First-principles data

Li$_4$Co$_3$Si (space group No. 155) by PBE → energy of formation -0.01 eV per atom
B1 yttrium bismuthide by r2SCAN → density of states within about 0.2 eV of the Fermi level 0.112 states/eV per atom, shear modulus (Hill average) 36.13 GPa, Young's modulus (Hill average) 89.94 GPa, elastic constant C11 138.6 GPa, elastic constant C12 18.76 GPa, elastic constant C44 25.43 GPa